Calculated properties

Q: What does ωB97M-V//r²SCAN+rVV10 give for HfCl4 adsorbed on a full inhibitor layer of aniline (bound by aniline + OH* → C6H6N* + H2O; 4.5 per nm²), less one molecule per cell, on amorphous Al2O3 with 7.2 OH per nm² (1.11 nm² cell) (remark: not checked against measurements; one patch of a glass that a learned potential made; the slab has a lower form)?
A: The ΔE_ads for the molecularly adsorbed state (negative = stable) is -1.87 eV.

Q: What does rev-vdW-DF2//r²SCAN+rVV10 give for MoO2Cl2 adsorbed on a full inhibitor layer of trimethoxy(phenyl)silane (bound by SiPh(OMe)3 → SiC8H11O2* + CH3O*; 1.1 per nm²) on bare TiN(100) slab (supercell area of 1.78 nm²) (remark: not checked against measurements; its electronic state is in doubt)?
A: The ΔE_ads for the molecularly adsorbed state (negative = stable) is -4.45 eV.

Task: estimate the optB88-vdW//r²SCAN+rVV10 result for HfI4 adsorbed on a full inhibitor layer of acetic acid (bound by AcOH + OH* → C2H3O2* + H2O; 3.4 per nm²) on a-SiO2 (4.1 OH/nm²) (supercell area of 1.45 nm²) (remark: not checked against measurements; one patch of a glass that a learned potential made; the slab has a lower form).
Answer: ΔE_ads for the molecularly adsorbed state (negative = stable) -1.50 eV

Q: What does r²SCAN+rVV10 give for Mo(C6H6)2 adsorbed on a full inhibitor layer of aniline (bound by aniline → C6H6N* + ½ H2; 2.0 per nm²) on bare tungsten(110) (supercell area of 1.48 nm²) (remark: not checked against measurements; a structure isn't fully relaxed)?
A: The ΔE_ads for the molecularly adsorbed state (negative = stable) is -0.92 eV.

Task: estimate the rev-vdW-DF2//r²SCAN+rVV10 result for trichloro(propyl)silane adsorbed on a-HfO2 (6.7 OH/nm²) (supercell area of 1.19 nm²) (remark: not checked against measurements; includes a rearrangement of the surface; one patch of a glass that a learned potential made).
Answer: ΔE_ads for the molecularly adsorbed state (negative = stable) -0.71 eV

Q: What does optB88-vdW//r²SCAN+rVV10 give for butylphosphonic acid adsorbed on a-TiO2 (4.1 OH/nm²) (supercell area of 1.46 nm²) (remark: not checked against measurements; one patch of a glass that a learned potential made)?
A: The ΔE_ads for the molecularly adsorbed state (negative = stable) is -2.23 eV.

Task: estimate the optB88-vdW//r²SCAN+rVV10 result for HfCl4 adsorbed on a full inhibitor layer of butanoic acid (bound by nPrCOOH + NH2* → C4H7O2* + NH3; 4.3 per nm²), less one molecule per cell, on a-Si3N4 surface bearing 4.3 NH2 groups and 4.3 NH groups per nm² (supercell area of 1.16 nm²) (remark: not checked against measurements; one patch of a glass that a learned potential made; the slab has a lower form).
Answer: ΔE_ads for the molecularly adsorbed state (negative = stable) -1.46 eV

Task: estimate the r²SCAN+rVV10 result for tetrakis(dimethylamido)hafnium adsorbed on a full inhibitor layer of hexanethiol (bound by HexSH → C6H13S* + ½ H2; 5.7 per nm²), less one molecule per cell, on bare Ru(0001) (1.57 nm² cell) (remark: not checked against measurements).
Answer: ΔE_ads for the molecularly adsorbed state (negative = stable) -0.71 eV

Q: What does optB88-vdW//r²SCAN+rVV10 give for dicarbonyl(methylcyclopentadienyl)(nitrosyl)molybdenum adsorbed on a full inhibitor layer of acetic acid (bound by AcOH → C2H3O* + O* + ½ H2; 3.9 per nm²) on bare molybdenum(110) (supercell area of 1.54 nm²) (remark: not checked against measurements)?
A: The ΔE_ads for the molecularly adsorbed state (negative = stable) is -0.90 eV.

Q: What does HSE06-D3(BJ)//r²SCAN+rVV10 give for SnCl4 adsorbed on H-passivated Si(110) with a single H bonded to every outermost Si atom (supercell area of 1.25 nm²) (remark: not checked against measurements)?
A: The ΔE_ads for the molecularly adsorbed state (negative = stable) is -0.49 eV.

Task: estimate the ωB97M-V//r²SCAN+rVV10 result for MoO2Br2 adsorbed on amorphous MoO3 with 4.1 OH per nm² (a model of molybdenum's native oxide) (1.46 nm² cell) (remark: not checked against measurements; one patch of a glass that a learned potential made).
Answer: ΔE_ads for the molecularly adsorbed state (negative = stable) -0.71 eV